Task: estimate the ωB97M(2)//PBE0-D3(BJ) result for the gas-phase reaction TaF(OH)4 → Ta(OH)4 + F.
Answer: bond dissociation enthalpy at 298 K 599.8 kJ/mol

Q: What does rev-vdW-DF2 give for the reaction of adsorbed Al(CH3)2Cl2 with adsorbed Ti(CH3)Cl2 to give adsorbed Ti(CH3)2Cl2 and adsorbed Al(CH3)Cl2 on Al-terminated γ-TiAl(110) (remark: this method puts whole depositions too far uphill)?
A: The reaction energy (each species adsorbed separately) is -0.59 eV.